{"compound": "wurtzite GaN", "system": "platinum interstitial (Pt_i), charge +1, spin 1/2, about C1 symmetry, nucleus: Ga with 4 N at 1.90 to 1.95 Å, 3.6 Å from the atom with the most spin", "method": "HSE06 hybrid DFT", "remark": "the isotropic part lacks core polarization", "⁶⁹Ga isotropic hyperfine coupling [MHz]": -30.1, "dipolar hyperfine coupling T(⁶⁹Ga) (A∥ = A_iso + 2T) [MHz]": 1.55}